the aqueous cleavage of the Ge-Ge bond of Ge(GeH3)(OH)2-GeH3 (a cluster model of germanium) by OH⁻, 6 further explicit waters, etchant at 1 mol/L, associative path
functional: ωB97M-V/SMD//B3LYP-D4
remark: this method missed its lab check; the change with temperature is unreliable; ωB97M-V's barriers for Ge and SiGe are far above those from measured etch rates
overall free-energy barrier ΔG‡ (80 °C, largest climb from the reactants or any earlier minimum): 76.6 kJ mol⁻¹
log10 of the Eyring rate constant per bond (s⁻¹) at 80 °C and 1 M etchant: 1.5

Ge–Si bond oxidation by aqueous H₂O₂/NH₃ in the GeH(OH)₂-SiH₃ cluster model of SiGe, nonconcerted oxidation, 3 additional explicit H₂O, 1 M preformed etchant complex
functional: ωB97M-V/SMD//B3LYP-D4
remark: this method missed its lab check; the change with temperature is unreliable; ωB97M-V's barriers for Ge and SiGe are far above those from measured etch rates
overall free-energy barrier ΔG‡ (80 °C, largest climb from the reactants or any earlier minimum): 64.2 kJ mol⁻¹
log10(k_Eyring/s⁻¹) per bond at 80 °C with 1 mol/L pre-associated etchant: 3.4

the aqueous cleavage of the Si-N bond of SiF3-NHCH3 (a cluster model of SiCN) by water, 3 further explicit waters, in pure water, associative path
functional: ωB97M-V/SMD//B3LYP-D4
remark: this method missed its lab check; the change with temperature is unreliable; ωB97M-V's Si-N barriers are far below those from measured etch rates
overall free-energy barrier ΔG‡ (80 °C, largest climb from the reactants or any earlier minimum): 47.0 kJ mol⁻¹
log10 k (Eyring, per bond, k in s⁻¹, 80 °C, pure water): 5.9
overall free-energy barrier ΔG‡ (160 °C, largest climb from the reactants or any earlier minimum): 46.8 kJ mol⁻¹
log10 k (Eyring, per bond, k in s⁻¹, 160 °C, pure water): 7.3

the aqueous cleavage of the In-O bond of In(OH)2(H2O)-OZn(OH)(H2O)2 (a cluster model of an oxide of In, Ga, Zn or Sn, such as IGZO or ITO) by water, 3 further explicit waters, in pure water, hydrolysis
functional: ωB97M-V/SMD//B3LYP-D4
remark: this method missed its lab check; the change with temperature is unreliable; the metal has fewer neighbors than in many solids, so may react far more easily than its film; the metal may hold too few waters; ωB97M-V's barriers on metals are below measured ones; forms with a further bridge, which can be much lower, were left out
overall free-energy barrier ΔG‡ (80 °C, largest climb from the reactants or any earlier minimum): 31.3 kJ mol⁻¹
log10 k (Eyring, per bond, k in s⁻¹, 80 °C, pure water): 8.2
overall free-energy barrier ΔG‡ (160 °C, largest climb from the reactants or any earlier minimum): 43.8 kJ mol⁻¹
log10 k (Eyring, per bond, k in s⁻¹, 160 °C, pure water): 7.7

the aqueous cleavage of the Ta-O bond of TaO(OH)2-OTaO(OH)2 (a cluster model of Ta2O5) by HF, 3 further explicit waters, etchant at 1 mol/L, a path on which the metal first binds the new group
functional: ωB97M-V/SMD//B3LYP-D4
remark: this method missed its lab check; the change with temperature is unreliable; the metal has fewer neighbors than in many solids, so may react far more easily than its film; the metal may hold too few waters; ωB97M-V's barriers on metals are below measured ones; forms with a further bridge, which can be much lower, were left out
overall free-energy barrier ΔG‡ (80 °C, largest climb from the reactants or any earlier minimum): 74.9 kJ mol⁻¹
log10 of the Eyring rate constant per bond (s⁻¹) at 80 °C and 1 M etchant: 1.8

aqueous oxidation of the Si-Si bond of SiH(NH2)2-SiH3 (a cluster model of silicon-rich nitride) by HO2⁻, explicit solvation by 3 extra waters, 1 molar etchant, oxidation in more than one elementary step
functional: ωB97M-V/SMD//B3LYP-D4
remark: this method missed its lab check; the change with temperature is unreliable; probably overstates the barrier, as another protonated group would leave first
effective activation Gibbs energy at 80 °C (maximum rise above the lowest preceding minimum, reactants and off-path minima included): 41.1 kJ mol⁻¹
log10 of the Eyring rate constant per bond (s⁻¹) at 80 °C and 1 M etchant: 6.8

aqueous-phase reaction SiF₃-Si(SiH₃)(GeH₃)₂ + F⁻ (Si–Si cleavage, SiGe cluster model), 3 additional explicit water molecules, 1 M etchant, associative mechanism
functional: ωB97M-V/SMD//B3LYP-D4
remark: this method missed its lab check; the change with temperature is unreliable
overall free-energy barrier ΔG‡ (80 °C, largest climb from the reactants or any earlier minimum): 50.2 kJ mol⁻¹
log10 of the Eyring rate constant per bond (s⁻¹) at 80 °C and 1 M etchant: 5.4

Si–O bond-breaking step in the wet etching of SiO₂ (modeled by the Si(OSiH₃)(OH)F-OSiH₃ cluster) by aqueous HF with HCl, with 3 extra water molecules treated explicitly, 1 mol L⁻¹ preassembled etchant, via an associative pathway
functional: ωB97M-V/SMD//B3LYP-D4
remark: this method missed its lab check; the change with temperature is unreliable
overall free-energy barrier ΔG‡ (80 °C, largest climb from the reactants or any earlier minimum): 58.0 kJ mol⁻¹
log10(k_Eyring/s⁻¹) per bond at 80 °C with 1 mol/L pre-associated etchant: 4.3

aqueous-phase scission of the germanium–silicon bond in Ge(SiH₃)(OH)F-SiH₃ (a molecular model for SiGe) by HF, 3 additional explicit water molecules, 1 M etchant, associative mechanism
functional: ωB97M-V/SMD//B3LYP-D4
remark: this method missed its lab check; the change with temperature is unreliable; ωB97M-V's barriers for Ge and SiGe are far above those from measured etch rates
overall free-energy barrier ΔG‡ (80 °C, largest climb from the reactants or any earlier minimum): 167.7 kJ mol⁻¹
log10 of the Eyring rate constant per bond (s⁻¹) at 80 °C and 1 M etchant: -11.9

aqueous cleavage of the Si-C bond of Si(OH)2F-CH2SiH3 (a cluster model of SiC or SiCO) by F⁻ with NH4⁺, with 3 extra water molecules treated explicitly, 1 mol L⁻¹ preassembled etchant, via an associative pathway
functional: ωB97M-V/SMD//B3LYP-D4
remark: this method missed its lab check; the change with temperature is unreliable
overall free-energy barrier ΔG‡ (80 °C, largest climb from the reactants or any earlier minimum): 159.7 kJ mol⁻¹
log10(k_Eyring/s⁻¹) per bond at 80 °C with 1 mol/L pre-associated etchant: -10.8

aqueous cleavage of the Si-O bond of Si(OH)3-OPO(OH)2 (a cluster model of phosphosilicate glass) by HF with HCl, with 3 extra water molecules treated explicitly, 1 mol L⁻¹ preassembled etchant, via an associative pathway
functional: ωB97M-V/SMD//B3LYP-D4
remark: this method missed its lab check; the change with temperature is unreliable
overall free-energy barrier ΔG‡ (80 °C, largest climb from the reactants or any earlier minimum): 41.1 kJ mol⁻¹
log10(k_Eyring/s⁻¹) per bond at 80 °C with 1 mol/L pre-associated etchant: 6.8

reaction of H₃O⁺(aq) with the GeO₂ model cluster Ge(OH)₃-OGe(OH)₃ that hydrolyzes the Ge–O bond, 2 additional explicit water molecules, 1 M etchant, associative mechanism
functional: ωB97M-V/SMD//B3LYP-D4
remark: this method missed its lab check; the change with temperature is unreliable; probably too high, as the hydronium must stay beside the bond
overall free-energy barrier ΔG‡ (80 °C, largest climb from the reactants or any earlier minimum): 51.0 kJ mol⁻¹
log10 of the Eyring rate constant per bond (s⁻¹) at 80 °C and 1 M etchant: 5.3
overall free-energy barrier ΔG‡ (160 °C, largest climb from the reactants or any earlier minimum): 67.3 kJ mol⁻¹
log10 of the Eyring rate constant per bond (s⁻¹) at 160 °C and 1 M etchant: 4.8

the aqueous cleavage of the Si-N bond of Si(NHSiH3)2(OH)-NHSiH3 (a cluster model of silicon nitride) by HO2⁻ (keeping its O-O bond), 3 further explicit waters, etchant at 1 mol/L, associative path
functional: ωB97M-V/SMD//B3LYP-D4
remark: this method missed its lab check; the change with temperature is unreliable; ωB97M-V's Si-N barriers are far below those from measured etch rates
overall free-energy barrier ΔG‡ (80 °C, largest climb from the reactants or any earlier minimum): 57.9 kJ mol⁻¹
log10 of the Eyring rate constant per bond (s⁻¹) at 80 °C and 1 M etchant: 4.3

aqueous cleavage of the Si-O bond of Si(OSiH3)2(SiH3)-OSiH3 (a cluster model of silicon's native oxide) by H3PO4, 3 additional explicit water molecules, 1 M etchant, associative mechanism
functional: ωB97M-V/SMD//B3LYP-D4
remark: this method missed its lab check; the change with temperature is unreliable
overall free-energy barrier ΔG‡ (80 °C, largest climb from the reactants or any earlier minimum): 90.1 kJ mol⁻¹
log10 of the Eyring rate constant per bond (s⁻¹) at 80 °C and 1 M etchant: -0.5
overall free-energy barrier ΔG‡ (160 °C, largest climb from the reactants or any earlier minimum): 109.5 kJ mol⁻¹
log10 of the Eyring rate constant per bond (s⁻¹) at 160 °C and 1 M etchant: -0.2